First-principles data

Compound, Space group, Case, Functional, "Interatomic distance d_O–Al from the defect O, averaged over 3 adjacent Al atoms [Å]"
wurtzite AlN, P63mc, "Ge on Al's site next to O on N's site, charge 0, Cs symmetry", RPBE at r2SCAN's lattice, 1.811